Simulation summary

At the HSE06 level, Ag2HgSnS2Se2 (C2) (remark: doubtful) shows a median optical excitation energy of 4.553 eV.
According to SOGGA, Nb4InAlC2 (P-6m2) has an E_f of -0.6 eV atom⁻¹.
At the HISS level, Mo3Pt12Al (P4/mmm) shows a total magnetic moment per atom of 0.4 Bohr magnetons per atom.
According to r²SCAN, CrZn (P4/nmm) (↑↑ spin arrangement) has a maximum local spin moment of 0.000 Bohr magnetons.